Computed values

[r²SCAN+U] MgMnAsO6 (P-31c): net magnetic moment μ = 0.2 μB/atom
[r²SCAN+U+rVV10] Fe2(C2O4)(HPO4)2·2H2O (P-1): net magnetic moment μ = 0.0 μB/atom
[DFT-r2SCAN] VAg3Au12 (P4/mmm): net magnetic moment μ = 0.0 μB/atom
[r²SCAN+rVV10] Y4SnSb2 (I-42d): net magnetic moment μ = 0.3 μB/atom
[DFT-r2SCAN] ScZr2Sn (Cmcm): net magnetic moment μ = 0.0 μB/atom
[DFT-r2SCAN] EuYF5 (C2/c): net magnetic moment μ = 1.0 μB/atom
[r²SCAN+rVV10] Cs2Sc2PaTe6 (C2/m): net magnetic moment μ = 0.1 μB/atom
[DFT-r2SCAN] LiIrF5 (C2/c): net magnetic moment μ = 0.0 μB/atom
[DFT-r2SCAN] Co2Ni6Pt (C2/m): net magnetic moment μ = 1.0 μB/atom
[r²SCAN+rVV10] Rb2La2NpS6 (C2/m): net magnetic moment μ = 0.3 μB/atom
[DFT-r2SCAN] Rb2Ir3NbO12 (C2): net magnetic moment μ = 0.0 μB/atom
[DFT-r2SCAN] LaCoRuGa2 (I-4m2): net magnetic moment μ = 0.0 μB/atom